Computed values

transition state of the gas-phase ligand exchange Al(CH3)2Cl + Si(CH3)3(N(CH3)2) → Al(N(CH3)2)(CH3)Cl + Si(CH3)4, singlet path | ωB97X-D3(BJ) | Si-C distance (forming bond) 2.25 Å | Mayer bond order of the forming Si-C bond 0.54